| Crystal | System | Functional | Remark | Result |
|---|---|---|---|---|
| bare (111) face of copper | reaction [C4H10Si]H* + Ru(EtCp)2 → [C4H10Si]Ru(EtCp)* + EtCpH (Ru(EtCp)2 = bis(ethylcyclopentadienyl)ruthenium) at a full inhibitor layer of butylsilane (bound by SiH3(nBu) → SiC4H11* + ½ H2; 6.1 per nm²), less one molecule per cell,, lateral cell area 1.48 nm², under 10 Pa of gas | transition-state theory on r2SCAN+rVV10 | not checked against measurements; from a constrained structure, not a true saddle; its electronic state is in doubt; the final products' energy is unknown; with estimated vibrations | log10 of the net rate per site in s⁻¹, ignoring competing reactions (150 °C) -62.9; log10 of the net rate per site in s⁻¹, ignoring competing reactions (250 °C) -51.0; log10 of the net rate per site in s⁻¹, ignoring competing reactions (350 °C) -42.9 |
| bare TiN(100) | reaction Ru(EtCp)(NC4H4) → Ru(EtCp)* + NC4H4* (Ru(EtCp)(NC4H4) = (ethylcyclopentadienyl)(pyrrolyl)ruthenium), 1.16 nm² cell, gas at 10 Pa | transition-state theory on optB88-vdW//r2SCAN+rVV10 | r2SCAN+rVV10 missed its lab check on sticking probabilities; a higher saddle may lie on the way; a lower, reacted state exists; an approximate top, which may be no true saddle; with estimated vibrations | log10 of the net rate per site in s⁻¹, ignoring competing reactions (150 °C) 0.6; log10 of the net rate per site in s⁻¹, ignoring competing reactions (250 °C) 2.9; log10 of the net rate per site in s⁻¹, ignoring competing reactions (350 °C) 3.2; log10 of the net rate per site in s⁻¹, ignoring competing reactions (450 °C) 2.6 |
| bare (110) face of tungsten | reaction [C3H5O]* + HfCl4 → Cl* + [C3H5O]HfCl3 at a full inhibitor layer of acetone (bound by acetone → C3H5O* + ½ H2; 4.7 per nm²), lateral cell area 1.48 nm², under 10 Pa of gas | transition-state theory on rev-vdW-DF2//r2SCAN+rVV10 | not checked against measurements; from a constrained structure, not a true saddle; the top may be a constrained point on the way into the layer; with estimated vibrations | log10 of the net rate per site in s⁻¹, ignoring competing reactions (150 °C) 1.1; log10 of the net rate per site in s⁻¹, ignoring competing reactions (250 °C) 0.7; log10 of the net rate per site in s⁻¹, ignoring competing reactions (350 °C) 0.4 |
| amorphous HfO2 with 6.7 OH/nm² | reaction CoCp2 → Co(C5H5)* + C5H5* (CoCp2 = bis(cyclopentadienyl)cobalt), lateral cell area 1.19 nm², under 10 Pa of gas | transition-state theory on rev-vdW-DF2//r2SCAN+rVV10 | this method missed its lab check on sticking probabilities; a lower path may exist; a spin crossing wasn't calculated; a structure isn't fully relaxed; its electronic state is in doubt; one patch of a glass that a learned potential made; the path was followed in a higher electronic state; the product can fall back, so it assumes a further step that takes 1 s; the saddle covers only part of the step; with estimated vibrations | log10 of the net rate per site in s⁻¹, ignoring competing reactions (150 °C) -27.0; log10 of the net rate per site in s⁻¹, ignoring competing reactions (250 °C) -24.4; log10 of the net rate per site in s⁻¹, ignoring competing reactions (350 °C) -22.6; log10 of the net rate per site in s⁻¹, ignoring competing reactions (450 °C) -21.3 |
| bare (0001) face of ruthenium | reaction [C4H9S]* + Ru(acac)2(CO)2 → [C4H9S]Ru(acac)2(CO)* + CO (Ru(acac)2(CO)2 = bis(acetylacetonato)dicarbonylruthenium) at a full inhibitor layer of butanethiol (bound by BuSH → C4H9S* + ½ H2; 5.7 per nm²), less one molecule per cell,, lateral cell area 1.57 nm², under 10 Pa of gas | transition-state theory on rev-vdW-DF2//r2SCAN+rVV10 | not checked against measurements; from a constrained structure, not a true saddle; the final products' energy is unknown; with estimated vibrations | log10 of the net rate per site in s⁻¹, ignoring competing reactions (150 °C) -55.6; log10 of the net rate per site in s⁻¹, ignoring competing reactions (250 °C) -45.6; log10 of the net rate per site in s⁻¹, ignoring competing reactions (350 °C) -38.8 |
| amorphous Al2O3 with 7.2 OH/nm² | reaction O-[C4H12NSi]* + MoCl5 → O-MoCl4* + [C4H12NSi]Cl at a full inhibitor layer of bis(dimethylamino)dimethylsilane (bound by SiMe2(NMe2)2 + H* → SiC4H12N* + C2H7N; 1.8 per nm²), lateral cell area 1.11 nm², under 10 Pa of gas | transition-state theory on r2SCAN+rVV10 | not checked against measurements; an unconfirmed saddle; one patch of a glass that a learned potential made; other bonds change too; the slab has a lower form; with estimated vibrations | log10 of the net rate per site in s⁻¹, ignoring competing reactions (250 °C) -5.3; log10 of the net rate per site in s⁻¹, ignoring competing reactions (400 °C) -4.4; log10 of the net rate per site in s⁻¹, ignoring competing reactions (550 °C) -3.8 |
| disordered RuO2/Ru(0001) with 3.8 OH nm⁻², a stand-in for ruthenium's native oxide | reaction C3H9OSi* + H2O → C3H10OSi + OH* at a full inhibitor layer of (dimethylamino)trimethylsilane (bound by SiMe3(NMe2) + H* → SiC3H9* + C2H7N; 2.5 per nm²), lateral cell area 1.57 nm², under 10 Pa of gas | transition-state theory on r2SCAN+rVV10 | this method missed its lab check on layers' densities and losses; a higher saddle may lie on the way; a structure isn't fully relaxed; its electronic state is in doubt; one patch of a glass that a learned potential made; the loss may only thin the layer | log10 of the net rate per site in s⁻¹, ignoring competing reactions (150 °C) -2.7; log10 of the net rate per site in s⁻¹, ignoring competing reactions (250 °C) -2.2; log10 of the net rate per site in s⁻¹, ignoring competing reactions (350 °C) -1.8; log10 of the net rate per site in s⁻¹, ignoring competing reactions (450 °C) -1.5 |
| amorphous SiO2 with 4.1 OH/nm² | reaction O-H* + SiHCl3 → O-SiHCl2* + HCl, lateral cell area 1.45 nm², under 10 Pa of gas | transition-state theory on r2SCAN+rVV10 | this method missed its lab check on sticking probabilities; a lower path may exist; one patch of a glass that a learned potential made; the adsorbed and transition states count from slightly different forms of the surface; the reference surface relaxed to a lower form; the slab has a lower form | log10 of the net rate per site in s⁻¹, ignoring competing reactions (150 °C) -4.1 |
| bare CoSi2(111), ending in a Si-Co-Si trilayer | reaction Ru(tmm)(CO)3 → Ru(tmm)(CO)2* + CO* (Ru(tmm)(CO)3 = tricarbonyl(trimethylenemethane)ruthenium) at a full inhibitor layer of (dimethylamino)trimethylsilane (bound by SiMe3(NMe2) → SiC5H14N* + H*; 2.7 per nm²), 1.10 nm² cell, gas at 10 Pa | transition-state theory on rev-vdW-DF2//r2SCAN+rVV10 | not checked against measurements; a higher saddle may lie on the way; a spectator ligand has slipped on or left its metal; from a constrained structure, not a true saddle; the product can fall back, so it assumes a further step that takes 1 s; the top may be a constrained point on the way into the layer; with estimated vibrations | log10 of the net rate per site in s⁻¹, ignoring competing reactions (150 °C) -38.3; log10 of the net rate per site in s⁻¹, ignoring competing reactions (250 °C) -34.0; log10 of the net rate per site in s⁻¹, ignoring competing reactions (350 °C) -31.1 |
| Ge(100) (2×1) reconstructed surface with every dimer atom capped by one H | reaction Ge-H* + MoF6 → Ge-MoF5* + HF, lateral cell area 1.28 nm², under 10 Pa of gas | transition-state theory on HSE06-D3(BJ)//r2SCAN+rVV10 | r2SCAN+rVV10 missed its lab check on sticking probabilities; an electron probably moves on adsorption; its electronic state is in doubt; the path was followed in a higher electronic state; with estimated vibrations | log10 of the net rate per site in s⁻¹, ignoring competing reactions (150 °C) -10.1; log10 of the net rate per site in s⁻¹, ignoring competing reactions (250 °C) -8.1; log10 of the net rate per site in s⁻¹, ignoring competing reactions (350 °C) -6.7; log10 of the net rate per site in s⁻¹, ignoring competing reactions (450 °C) -5.7 |
| Si(110), with one H on each top Si atom | reaction Si-H* + Ru(dmbd)(CO)3 → Si-Ru(CO)3(dmbd·H)* (Ru(dmbd)(CO)3 = tricarbonyl(2,3-dimethylbutadiene)ruthenium), 1.25 nm² cell, gas at 10 Pa | transition-state theory on optB88-vdW//r2SCAN+rVV10 | r2SCAN+rVV10 missed its lab check on sticking probabilities; the product can fall back, so it assumes a further step that takes 1 s; with estimated vibrations | log10 of the net rate per site in s⁻¹, ignoring competing reactions (150 °C) -16.7; log10 of the net rate per site in s⁻¹, ignoring competing reactions (250 °C) -16.1; log10 of the net rate per site in s⁻¹, ignoring competing reactions (350 °C) -15.7; log10 of the net rate per site in s⁻¹, ignoring competing reactions (450 °C) -15.4 |
| Si0.5Ge0.5(100)-(2×1), with one H on each dimer atom | reaction Si-H* + MoF6 → Si-MoF5* + HF, 1.22 nm² cell, gas at 10 Pa | transition-state theory on rev-vdW-DF2//r2SCAN+rVV10 | this method missed its lab check on sticking probabilities; a higher saddle may lie on the way; a structure isn't fully relaxed; an electron probably moves on adsorption; one random arrangement of the alloy; with estimated vibrations | log10 of the net rate per site in s⁻¹, ignoring competing reactions (150 °C) -7.4; log10 of the net rate per site in s⁻¹, ignoring competing reactions (250 °C) -5.7; log10 of the net rate per site in s⁻¹, ignoring competing reactions (350 °C) -4.5; log10 of the net rate per site in s⁻¹, ignoring competing reactions (450 °C) -3.7 |
| bare (0001) face of cobalt | reaction Mo(PhEt)2 → C16H19Mo* + H* (by C-H scission; Mo(PhEt)2 = bis(ethylbenzene)molybdenum), lateral cell area 1.47 nm², under 10 Pa of gas | transition-state theory on r2SCAN+rVV10 | this method missed its lab check on sticking probabilities; a higher saddle may lie on the way; a lower path may exist; a structure isn't fully relaxed; the adsorbed molecule has a nearly broken bond; with estimated vibrations | log10 of the net rate per site in s⁻¹, ignoring competing reactions (150 °C) 4.2; log10 of the net rate per site in s⁻¹, ignoring competing reactions (250 °C) 4.1; log10 of the net rate per site in s⁻¹, ignoring competing reactions (350 °C) 4.1; log10 of the net rate per site in s⁻¹, ignoring competing reactions (450 °C) 4.0 |
| OH-terminated wurtzite ZnO(0001) with a bridging hydroxyl density of 5.6 nm⁻² | reaction O-H* + HfCl4 → O-HfCl3* + HCl at a full inhibitor layer of (dimethylamino)trimethylsilane (bound by SiMe3(NMe2) + H* → SiC3H9* + C2H7N; 2.8 per nm²), less one molecule per cell,, lateral cell area 1.44 nm², under 10 Pa of gas | transition-state theory on HSE06-D3(BJ)//r2SCAN+rVV10 | not checked against measurements; from a constrained structure, not a true saddle; the polar slab has an unscreened field; the products lie above the transition state; with estimated vibrations | log10 of the net rate per site in s⁻¹, ignoring competing reactions (150 °C) -0.8; log10 of the net rate per site in s⁻¹, ignoring competing reactions (250 °C) 2.3; log10 of the net rate per site in s⁻¹, ignoring competing reactions (350 °C) 3.9 |
| model native oxide of W: a-WO3, 4.1 OH nm⁻² | reaction O-[C6H11]* + HfCl4 → O-HfCl3* + [C6H11]Cl at a full inhibitor layer of 3-hexyne (bound by hexyne + H* → C6H11*; 2.7 per nm²), less one molecule per cell,, lateral cell area 1.46 nm², under 10 Pa of gas | transition-state theory on optB88-vdW//r2SCAN+rVV10 | not checked against measurements; from a constrained structure, not a true saddle; its electronic state is in doubt; one patch of a glass that a learned potential made; other bonds change too; with estimated vibrations | log10 of the net rate per site in s⁻¹, ignoring competing reactions (150 °C) -20.3; log10 of the net rate per site in s⁻¹, ignoring competing reactions (250 °C) -16.2; log10 of the net rate per site in s⁻¹, ignoring competing reactions (350 °C) -13.5 |
| amorphous Ta2O5 with 4.7 OH per nm², carrying the product of O-H* + MoOCl4 → O-MoOCl3* + HCl | reaction MoOCl3* + H2 → MoHOCl2* + HCl, 1.27 nm² cell, gas at 10 Pa | transition-state theory on r2SCAN+rVV10 | not checked against measurements; a lower path may exist; one patch of a glass that a learned potential made; the precursor's own reaction is doubtful; the slab has a lower form | log10 of the net rate per site in s⁻¹, ignoring competing reactions (150 °C) -8.8; log10 of the net rate per site in s⁻¹, ignoring competing reactions (250 °C) -6.7; log10 of the net rate per site in s⁻¹, ignoring competing reactions (350 °C) -5.2; log10 of the net rate per site in s⁻¹, ignoring competing reactions (450 °C) -4.1 |
| bare (111) face of platinum | reaction C5H4N* + H2 → pyridine + H* at a full inhibitor layer of pyridine (bound by pyridine → C5H4N* + ½ H2; 4.2 per nm²), lateral cell area 1.67 nm², under 10 Pa of gas | transition-state theory on rev-vdW-DF2//r2SCAN+rVV10 | r2SCAN+rVV10 missed its lab check on layers' densities and losses; the loss may only thin the layer | log10 of the net rate per site in s⁻¹, ignoring competing reactions (150 °C) -2.1; log10 of the net rate per site in s⁻¹, ignoring competing reactions (250 °C) -1.1; log10 of the net rate per site in s⁻¹, ignoring competing reactions (350 °C) -0.3; log10 of the net rate per site in s⁻¹, ignoring competing reactions (450 °C) 0.2 |
| 0.50 ML O/Mo(110) in the (2×1) phase (3-fold hollow sites) | reaction Ru(tmm)(CO)3 → Ru(tmm)(CO)2* + CO* (Ru(tmm)(CO)3 = tricarbonyl(trimethylenemethane)ruthenium) at a full inhibitor layer of butanethiol (bound by BuSH → C4H9S* + ½ H2; 5.0 per nm²), lateral cell area 1.82 nm², under 10 Pa of gas | transition-state theory on r2SCAN+rVV10 | not checked against measurements; a higher saddle may lie on the way; with estimated vibrations | log10 of the net rate per site in s⁻¹, ignoring competing reactions (150 °C) -32.9; log10 of the net rate per site in s⁻¹, ignoring competing reactions (250 °C) -26.9; log10 of the net rate per site in s⁻¹, ignoring competing reactions (350 °C) -23.1 |
| amorphous Si3N4 with 4.3 NH2 and 4.3 NH per nm², carrying the product of CoCp(CO)2 → Co(C5H5)(CO)* + CO | reaction Co(C5H5)(CO)* + H2 → CoH(C5H5)(CO)* + H* (with that H on an atom that held the fragment), lateral cell area 1.16 nm², under 10 Pa of gas | transition-state theory on HSE06-D3(BJ)//r2SCAN+rVV10 | not checked against measurements; a spin crossing wasn't calculated; from a constrained structure, not a true saddle; its edge-sharing tetrahedra may be unusually reactive; its electronic state is in doubt; one patch of a glass that a learned potential made; other bonds change too; the path runs on past a lower product; the precursor's own reaction is doubtful; the product can fall back, so it assumes a further step that takes 1 s; the slab has a lower form; with estimated vibrations | log10 of the net rate per site in s⁻¹, ignoring competing reactions (150 °C) -13.6; log10 of the net rate per site in s⁻¹, ignoring competing reactions (250 °C) -13.0; log10 of the net rate per site in s⁻¹, ignoring competing reactions (350 °C) -12.6; log10 of the net rate per site in s⁻¹, ignoring competing reactions (450 °C) -12.3 |
| bare (111) face of rhodium | reaction MoO2Cl2 → MoO2Cl* + Cl* at a full inhibitor layer of aniline (bound by aniline → C6H6N* + ½ H2; 3.0 per nm²), less one molecule per cell,, lateral cell area 0.99 nm², under 10 Pa of gas | transition-state theory on rev-vdW-DF2//r2SCAN+rVV10 | not checked against measurements; its electronic state is in doubt; r2SCAN+rVV10's magnetism here may be an artefact; the product can fall back, so it assumes a further step that takes 1 s; with estimated vibrations | log10 of the net rate per site in s⁻¹, ignoring competing reactions (250 °C) -8.6; log10 of the net rate per site in s⁻¹, ignoring competing reactions (400 °C) -6.7; log10 of the net rate per site in s⁻¹, ignoring competing reactions (550 °C) -5.6 |
| wurtzite CoO(0001) with 5.7 bridging OH per nm² (a model of cobalt's native oxide) | reaction Ru(tmm)(CO)3 → C7H5O3Ru* + H* (by C-H scission, and then H2O leaves to the gas; Ru(tmm)(CO)3 = tricarbonyl(trimethylenemethane)ruthenium) at a full inhibitor layer of (dimethylamino)trimethylsilane (bound by SiMe3(NMe2) + H* → SiC3H9* + C2H7N; 2.8 per nm²), 1.40 nm² cell, gas at 10 Pa | transition-state theory on rev-vdW-DF2//r2SCAN+rVV10 | not checked against measurements; an unconfirmed saddle; this method nearly closes the oxide's gap; with estimated vibrations | log10 of the net rate per site in s⁻¹, ignoring competing reactions (150 °C) -38.5; log10 of the net rate per site in s⁻¹, ignoring competing reactions (250 °C) -30.6; log10 of the net rate per site in s⁻¹, ignoring competing reactions (350 °C) -25.2 |